monoclinic Mn₂P₂S₃Se₃ (space group Cm, monoclinic) by LDA → electron band mass 1.35 m_e
monoclinic Al₃In₂As₅ (space group C2, monoclinic), -1.5% biaxial (001) strain at constant perpendicular cell length by PBEsol → electron band mass 0.08 m_e